C solute atom in the Σ9 (114)/[1-10] symmetric tilt GB of face-centred cubic Cu, one solute per 1.08 nm² of boundary area by RPBE (remark: the same calculation in r2SCAN missed its lab check) -> segregation energy from an interstitial site in bulk Cu (negative if bound) (most stable site) -0.37 eV